At the r²SCAN+SOC level, a S-for-P substitution (S_P) (next to 3 Fe and 6 Ti) in TiFeP (P6̄2m) (1-in-9 replacement) shows a substitution energy of 0.47 eV.
At the PET-MAD-S 1.6 (machine-learned potential) level, Fr₂NaAlCl₆ (Fm3̄m) shows a lowest optical phonon at the zone centre (negative if imaginary) of 44.39 cm⁻¹.
According to rVV10, a Mo-for-vanadium substitution (Mo_V) (site 1 of 2) in ordered Hf₀.₅Ti₂.₅VN₂ (Pm) (25% Mo-doped) has a density of states within about 0.4 eV of the Fermi level of 0.576 states/eV per atom.
At the SevenNet-l3i5 (machine-learned potential) level, Au substituting for Ag in AgHg2BSe4 (I-4) (1 in 4) shows a substitution energy of 0.40 eV.
At the LDA level, a neutral Al antisite on the In site (Al_In) in ordered In₀.₂Al₀.₈P (I4̄m2) (50-atom cell, chemical potentials of the pure elements) (remark: doubtful: it includes the strain energy of another functional's geometry) shows a defect formation energy of -0.81 eV.
According to PBEsol, a thin film exposing the (110) face of TiPt (approx. thickness 8 Å, Ni instead of the outermost Pt) has a mean distance to the nearest neighbour of 2.472 Å, a height between the outermost atoms of 6.590 Å and a distance from a replaced site to the nearest atom of the rest of the film of 2.272 Å.
At the B3PW91 level, ordered Mo₀.₅W₀.₅Cl₃Br (Imm2) shows a computed band gap of 1.41 eV.
According to r2SCAN, ordered In₀.₂₅Ga₁.₂₅Al₀.₅NP (P1) has a volume of 15.8 Å³/atom.
At the SevenNet-0 (machine-learned potential) level, LaYAgAl (P4mm) shows an elastic constant C44 of 15.44 GPa, a Poisson's ratio (Hill average) of 0.394, a longitudinal speed of sound in a polycrystal of 3.370 km/s, a transverse speed of sound in a polycrystal of 1.410 km/s and an elastic Debye temperature of 160.2 K.
At the PBEsol level, Cl substituting for S (next to 3 W) in a sheet of TaW2SnS8 (1 in 32) (remark: doubtful) shows a work function of 5.80 eV.
According to PET-OMAD-S (machine-learned potential), ordered Mg₀.₆Hg₀.₄Se (I4̄m2) has a volume of 27.2 Å³/atom.
According to PBEsol, the (010) surface of SrAu2SnSe4 (I222) (7.9 Å film) has a computed smallest direct gap of 1.056 eV.
According to r²SCAN+rVV10, a Li-for-Sn substitution (Li_Sn) in stannite-type Cu₂ZnSnSe₄ (1-in-4 replacement) (remark: doubtful: the moment doesn't fit the electron count, so bands are partly filled on this k-mesh) has a net spin moment of the cell of 1.587 μB and a largest spin moment on one atom of 0.091 μB.
At the PBEsol level, a neutral O monovacancy (v_O) (site 1 of 6) in NbVO₅ (C2) (28-atom simulation cell) shows a mean outward shift of the defect site's first shell of neighbours of -0.220 Å and a largest shift of a host atom of 0.293 Å.
At the EV93 level, a neutral Cu-on-Ge antisite (site 3 of 3) in Ca2AuCu3Ge4 (P-4m2) (30-atom cell) shows a density of states within about 0.4 eV of the Fermi level of 0.400 states/eV per atom.
According to r2SCAN, ordered Cd₀.₂₅Hg₀.₂₅Zn₀.₅Te (Pmm2) has a computed widest gap near the Fermi level of 0.889 eV and a computed gap between filled and empty levels of 0.889 eV.
According to r²SCAN+rVV10, a neutral Sn-on-Se antisite (site 4 of 4) in Pb5Sn2Se7 (Immm) (28-atom cell) (remark: doubtful: the moment doesn't fit the electron count, so bands are partly filled on this k-mesh) has a net spin moment of the cell of 0.802 μB and a largest spin moment on one atom of 0.187 μB.
At the MACE-MPA-0 (machine-learned potential) level, a neutral Y vacancy (8-fold site) in Y5Ru4Ga (P4/mmm) (40-atom cell, from the pure elements) shows a defect formation energy of 4.80 eV.
According to MACE-MPA-0 (machine-learned potential), a neutral O monovacancy (V_O) (site 2 of 3) in PbSnO₃ (C2/c) (40-atom cell, chemical potentials of the pure elements) has a defect formation energy of 3.22 eV.
At the HSE06 level, RuPb₂ (P4₂/mnm) shows a density of states within about 0.4 eV of the Fermi level of 0.325 states/eV per atom.
At the HSE06 level, a neutral Zr interstitial (Zrᵢ) in ScZrPd₄Ga₂ (P6̄m2) (32-atom simulation cell) shows a density of states within about 0.4 eV of the Fermi level of 0.386 states/eV per atom.
According to PBEsol, I substituting for At in CaHOAt (C2/m) (1 in 8) has a lattice constant a of 12.18 Å, a lattice constant b of 4.142 Å, a lattice constant c of 7.186 Å, a mean distance from the doped site to its 2 nearest neighbours of 2.972 Å and a change in volume per atom of -0.597 %.
According to r2SCAN, a Te-for-As substitution (Te_As) (site 1 of 2) in Ga₄As₃Bi (C2) (1-in-18 replacement) (remark: doubtful) has a substitution energy of 0.52 eV.
At the optB88-vdW level, Hf₂VN₃(101̄0) (P3̄m1) (8.1 Å thick film) (remark: doubtful: it includes the strain energy of another functional's geometry) shows a surface energy of 2.84 J/m2.